{"compound": "CrRh2", "space_group": "P6_3/mmc", "method": "r2SCAN", "reflectivity at 450 nm [%]": 69, "reflectivity at 550 nm [%]": 70, "reflectivity at 633 nm [%]": 69, "reflectivity at 650 nm [%]": 70}
{"compound": "Ca2PtAg", "space_group": "Fm-3m", "method": "r2SCAN", "reflectivity at 450 nm [%]": 43, "reflectivity at 550 nm [%]": 65, "reflectivity at 633 nm [%]": 68, "reflectivity at 650 nm [%]": 68}
{"compound": "Ti3WC4", "space_group": "R-3m", "method": "r2SCAN", "reflectivity at 450 nm [%]": 45, "reflectivity at 550 nm [%]": 40, "reflectivity at 633 nm [%]": 40, "reflectivity at 650 nm [%]": 41}
{"compound": "LaRhIrAl5", "space_group": "Imm2", "method": "r2SCAN", "reflectivity at 450 nm [%]": 50, "reflectivity at 550 nm [%]": 51, "reflectivity at 633 nm [%]": 55, "reflectivity at 650 nm [%]": 56}
{"compound": "Ag3Au", "space_group": "I4/mmm", "method": "r2SCAN", "reflectivity at 450 nm [%]": 78, "reflectivity at 550 nm [%]": 93, "reflectivity at 633 nm [%]": 95, "reflectivity at 650 nm [%]": 95}
{"compound": "Ta2Co2Zn", "space_group": "P4/mbm", "method": "r2SCAN", "reflectivity at 450 nm [%]": 55, "reflectivity at 550 nm [%]": 53, "reflectivity at 633 nm [%]": 52, "reflectivity at 650 nm [%]": 51}
{"compound": "TbRhSn", "space_group": "P-62m", "method": "r2SCAN", "reflectivity at 450 nm [%]": 48, "reflectivity at 550 nm [%]": 48, "reflectivity at 633 nm [%]": 47, "reflectivity at 650 nm [%]": 46}
{"compound": "PtZn2", "space_group": "Immm", "method": "r2SCAN", "reflectivity at 450 nm [%]": 45, "reflectivity at 550 nm [%]": 61, "reflectivity at 633 nm [%]": 65, "reflectivity at 650 nm [%]": 66}
{"compound": "BaYMn2S5", "space_group": "P4/mmm", "method": "r2SCAN", "reflectivity at 450 nm [%]": 30, "reflectivity at 550 nm [%]": 24, "reflectivity at 633 nm [%]": 22, "reflectivity at 650 nm [%]": 22}
{"compound": "Mg4Ag5Zn", "space_group": "P4/mmm", "method": "r2SCAN", "reflectivity at 450 nm [%]": 77, "reflectivity at 550 nm [%]": 72, "reflectivity at 633 nm [%]": 62, "reflectivity at 650 nm [%]": 61}
{"compound": "CaGaGe", "space_group": "Imm2", "method": "r2SCAN", "reflectivity at 450 nm [%]": 47, "reflectivity at 550 nm [%]": 42, "reflectivity at 633 nm [%]": 44, "reflectivity at 650 nm [%]": 44}
{"compound": "Sc6NiRh", "space_group": "I4/mmm", "method": "r2SCAN", "reflectivity at 450 nm [%]": 41, "reflectivity at 550 nm [%]": 42, "reflectivity at 633 nm [%]": 47, "reflectivity at 650 nm [%]": 49}
{"compound": "LaSiF", "space_group": "Cmcm", "method": "r2SCAN", "reflectivity at 450 nm [%]": 30, "reflectivity at 550 nm [%]": 44, "reflectivity at 633 nm [%]": 44, "reflectivity at 650 nm [%]": 43}
{"compound": "Mg2Cu3In", "space_group": "P63/mmc", "method": "r2SCAN", "reflectivity at 450 nm [%]": 67, "reflectivity at 550 nm [%]": 73, "reflectivity at 633 nm [%]": 71, "reflectivity at 650 nm [%]": 70}
{"compound": "La6GeAs3P2", "space_group": "C2/m", "method": "r2SCAN+rVV10", "reflectivity at 450 nm [%]": 28, "reflectivity at 550 nm [%]": 30, "reflectivity at 633 nm [%]": 31, "reflectivity at 650 nm [%]": 31}
{"compound": "CaPdPtAl5", "space_group": "Imm2", "method": "r2SCAN", "reflectivity at 450 nm [%]": 58, "reflectivity at 550 nm [%]": 55, "reflectivity at 633 nm [%]": 56, "reflectivity at 650 nm [%]": 57}